DFT results

Within ωB97X-D3(BJ), the gas-phase silylation Rh(hfac)(CO)2 + SiHCl3 → Rh(SiCl3)(CO)2 + Hhfac (Hhfac: hexafluoroacetylacetone (enol), hfac: hexafluoroacetylacetonate) is found to have a transition-state entropy at 298 K and 1 bar (relative to the separated reactants, singlet path, step 2 of 2) of -162.6 J/(mol K) and a zero-point contribution to the transition-state enthalpy (relative to the separated reactants, singlet path, step 2 of 2) of -5.6 kJ/mol. the formation of Ta(N(CH₃)₂)4(SiHCl₂) and HN(CH₃)₂ from Ta(N(CH₃)₂)5 and SiH₂Cl₂ in the gas phase was studied in ωB97X-D3(BJ), where its transition-state entropy at 298 K and 1 bar (relative to the separated reactants, singlet path, step 2 of 2) equals -203.7 J/(mol K) and its zero-point contribution to the transition-state enthalpy (relative to the separated reactants, singlet path, step 2 of 2) equals 20.0 kJ/mol. Within ωB97X-D3(BJ), the gas-phase ligand exchange Ti(CH3)2I2 + Al(CH3)3 → Ti(CH3)3I + Al(CH3)2I is found to have a transition-state entropy at 298 K and 1 bar (relative to the separated reactants, singlet path) of -194.9 J/(mol K) and a zero-point contribution to the transition-state enthalpy (relative to the separated reactants, singlet path) of 8.1 kJ/mol. Within ωB97X-D3(BJ), the reaction of gaseous Mo(CH2CHCH2)Cp(CO)2 with BCl₃ to give MoCpCl(CO)2 and BCl₂CH₂CHCH₂ is found to have a transition-state entropy at 298 K and 1 bar (relative to the separated reactants, singlet path, step 2 of 2) of -166.9 J/(mol K) and a zero-point contribution to the transition-state enthalpy (relative to the separated reactants, singlet path, step 2 of 2) of 2.4 kJ/mol. the gas-phase silylation Cu(dmap)2 + SiHCl3 → Cu(SiCl3)(dmap) + Hdmap (Hdmap: 1-dimethylamino-2-propanol, dmap: 1-dimethylamino-2-propoxide) was studied in ωB97X-D3(BJ), where its transition-state entropy at 298 K and 1 bar (relative to the separated reactants, doublet path, step 2 of 2) equals -188.8 J/(mol K) and its zero-point contribution to the transition-state enthalpy (relative to the separated reactants, doublet path, step 2 of 2) equals 11.8 kJ/mol. the gas-phase ligand exchange WO(CH3)Cl3 + Al(CH3)3 → WO(CH3)2Cl2 + Al(CH3)2Cl was studied in ωB97X-D3(BJ), where its transition-state entropy at 298 K and 1 bar (relative to the separated reactants, singlet path, step 2 of 2) equals -205.4 J/(mol K) and its zero-point contribution to the transition-state enthalpy (relative to the separated reactants, singlet path, step 2 of 2) equals 10.0 kJ/mol.